Calculated properties

At the r2SCAN level, the (010) facet of La<sub>2</sub>Co<sub>3</sub> in Cmce (remark: on (010), with the saddle 0.62 eV below the gas) shows a barrier to splitting gaseous H2O in r2SCAN of 0.00 eV. At the r2SCAN level, the (001) facet of Sc<sub>3</sub>Co<sub>2</sub>Ga<sub>9</sub> in Immm (remark: on (001), with the saddle 0.42 eV below the gas) shows a barrier to splitting gaseous H2O in r2SCAN of 0.00 eV. According to r2SCAN, the (100) surface of Sr3Ni2In3 in C2/m (remark: on the first side of (100), with the saddle 0.51 eV below the gas) has a barrier to splitting gaseous H2O in r2SCAN of 0.00 eV. At the r2SCAN level, the (110) facet of Ru<sub>2</sub>VGe in Fm-3m (remark: on (110), with the saddle 0.29 eV below the gas) shows a barrier to splitting gaseous H2O in r2SCAN of 0.00 eV.